Calculated properties

NbTa$_2$C$_3$ [Immm]
functional: r2SCAN with the coupling to phonons
linear specific heat coefficient at the r2SCAN level: 7.87 mJ/(mol K²)

PdCoAs [P$\bar{6}$2m]
functional: r2SCAN with the coupling to phonons
linear specific heat coefficient at the r2SCAN level: 2.39 mJ/(mol K²)

NiNb$_3$ [Pm$\bar{3}$n]
functional: r2SCAN with the coupling to phonons
linear specific heat coefficient at the r2SCAN level: 16.17 mJ/(mol K²)

BeMoB [P6$_3$/mmc]
functional: r2SCAN with the coupling to phonons
linear specific heat coefficient at the r2SCAN level: 2.85 mJ/(mol K²)